First-principles data

gaseous GeH3(NEtMe), name: (ethylmethylamino)germane
functional: binary-encounter-Bethe (BEB) theory on G0W0 levels//ωB97X-D3(BJ)
remark: not checked against measurements
total electron-impact ionization cross section at 10 eV: 0.234 Å²
total electron-impact ionization cross section at 12 eV: 0.597 Å²
total electron-impact ionization cross section at 15 eV: 2.32 Å²
total electron-impact ionization cross section at 20 eV: 6.07 Å²
total electron-impact ionization cross section at 30 eV: 11.4 Å²
total electron-impact ionization cross section at 50 eV: 15.5 Å²

gaseous Mg(tBu)Cl, name: (tert-butyl)chloromagnesium
functional: binary-encounter-Bethe (BEB) theory on G0W0 levels//ωB97X-D3(BJ)
remark: not checked against measurements
total electron-impact ionization cross section at 10 eV: 0.289 Å²
total electron-impact ionization cross section at 12 eV: 0.905 Å²
total electron-impact ionization cross section at 15 eV: 3.22 Å²
total electron-impact ionization cross section at 20 eV: 7.71 Å²
total electron-impact ionization cross section at 30 eV: 13.6 Å²
total electron-impact ionization cross section at 50 eV: 17.9 Å²

gaseous BBr2I, name: dibromoiodoborane
functional: binary-encounter-Bethe (BEB) theory on G0W0 levels//ωB97X-D3(BJ)
remark: not checked against measurements
total electron-impact ionization cross section at 10 eV: 0.00601 Å²
total electron-impact ionization cross section at 12 eV: 1.04 Å²
total electron-impact ionization cross section at 15 eV: 3.67 Å²
total electron-impact ionization cross section at 20 eV: 7.71 Å²
total electron-impact ionization cross section at 30 eV: 12.5 Å²
total electron-impact ionization cross section at 50 eV: 15.4 Å²

gaseous BEt, name: ethylboron
functional: binary-encounter-Bethe (BEB) theory on G0W0 levels//ωB97X-D3(BJ)
remark: not checked against measurements
total electron-impact ionization cross section at 10 eV: 0.274 Å²
total electron-impact ionization cross section at 12 eV: 0.694 Å²
total electron-impact ionization cross section at 15 eV: 1.45 Å²
total electron-impact ionization cross section at 20 eV: 3.27 Å²
total electron-impact ionization cross section at 30 eV: 5.88 Å²
total electron-impact ionization cross section at 50 eV: 7.85 Å²